Calculated properties

According to HSE06, a (100) slab of copper germanium selenide in No. 36 (5.8 Å thick layer) has a mean distance to the nearest neighbour of 2.352 Å, a distance between the film's outermost nuclei of 4.082 Å and a shortest distance between two atoms of 2.328 Å.

According to PBEsol, a thin film exposing the (100) face of RhLaSb<sub>2</sub> (slab thickness of about 13 Å, indexed in the ordered cell, La atoms nearest the surface replaced with Sm) has a mean distance to the nearest neighbour of 2.800 Å, a height between the outermost atoms of 11.27 Å and a distance from a replaced site to the nearest atom of the rest of the film of 3.138 Å.

At the r2SCAN level, a (010) slab of Hg<sub>2</sub>CdSe<sub>3</sub> in No. 9 (19.5 Å thick layer) shows a mean distance to the nearest neighbour of 2.632 Å, a distance between the film's outermost nuclei of 17.88 Å and a shortest distance between two atoms of 2.585 Å.

According to HSE06, a (100) slab of AlGaAsSb in No. 25 (18.8 Å thick layer) has a mean distance to the nearest neighbour of 2.526 Å, a distance between the film's outermost nuclei of 17.53 Å and a shortest distance between two atoms of 2.434 Å.

At the PBEsol level, a (001) slab of NiIr<sub>2</sub>O<sub>6</sub> in No. 136 (4.6 Å thick layer) (remark: doubtful) shows a mean distance to the nearest neighbour of 1.822 Å, a distance between the film's outermost nuclei of 3.251 Å and a shortest distance between two atoms of 1.809 Å.

At the r2SCAN level, a (10-10) slab of Zn<sub>3</sub>Cu<sub>2</sub>AuHf<sub>3</sub> in No. 189 (6.0 Å thick layer) shows a mean distance to the nearest neighbour of 2.594 Å, a distance between the film's outermost nuclei of 4.533 Å and a shortest distance between two atoms of 2.507 Å.

At the r2SCAN level, a (110) slab of InCoSc<sub>2</sub> in No. 123 (4.5 Å thick layer) shows a mean distance to the nearest neighbour of 2.692 Å, a distance between the film's outermost nuclei of 2.404 Å and a shortest distance between two atoms of 2.556 Å.

At the PBEsol level, a thin film exposing the (10-10) face of GaY<sub>6</sub>As<sub>2</sub> (slab thickness of about 14 Å, indexed in the ordered cell, Y atoms nearest the surface replaced with Lu) shows a mean distance to the nearest neighbour of 2.909 Å, a height between the outermost atoms of 11.62 Å and a distance from a replaced site to the nearest atom of the rest of the film of 2.833 Å.